Calculated properties

[HSE06+BSE] TaZn4PN6 (Cm, No. 8): refractive index at 589 nm with excitons = 2.512
[HSE06+BSE] Zn3BeTe2S2 (C2, No. 5): refractive index at 589 nm with excitons = 2.932
[HSE06+BSE] Mg2SSe (P3m1): refractive index at 589 nm with excitons = 2.355
[HSE06+BSE] orthorhombic MgSiN2 (Pna21), +2.4% uniaxial strain along [100]: refractive index at 589 nm with excitons = 2.149
[HSE06+BSE] NbSbP2O10 (P4mm), +0.8% biaxial strain in the (001) plane: refractive index at 589 nm with excitons = 1.968
[HSE06+BSE] Ga2AlN3 (I-4m2): refractive index at 589 nm with excitons = 2.365
[HSE06+BSE] BaTa2O6 (P4/mmm): refractive index at 589 nm with excitons = 2.347
[HSE06+BSE] SnAl2O5 (Cmcm, No. 63), keeping the Al2TiO5 lattice: refractive index at 589 nm with excitons = 1.861